DFT results

We ran r²SCAN on a Zr12Tl3Sn(0 0 1) slab (Pmmm) and found that its surface energy is 1.6 J/m2. We ran r²SCAN on a Pd7Au(3 3 1) slab (Fm-3m) and found that its surface energy is 1.7 J/m2. We ran r2SCAN+rVV10 on a CaSb4Te7(10-14) slab (P-3m1) and found that its surface energy is 0.4 J/m2. We ran r2SCAN+rVV10 on an In2BiSb(1 1 0) slab (I-42d) and found that its surface energy is 0.5 J/m2. We ran r²SCAN on a Ti5GeSi2(1 1 2) slab (I4/mcm) and found that its surface energy is 2.1 J/m2. When an ordered BeGe0.5Si0.5P2(1 0 2) slab (I-4) is calculated with r2SCAN+rVV10, the surface energy is 1.4 J/m2. When the (131) surface of orthorhombic La2CoO4 (Cmce) is calculated with r²SCAN, the surface energy is 1.0 J/m2. When a BaPd2S4(1 0 0) slab (P21/m) is calculated with r²SCAN, the surface energy is 0.7 J/m2.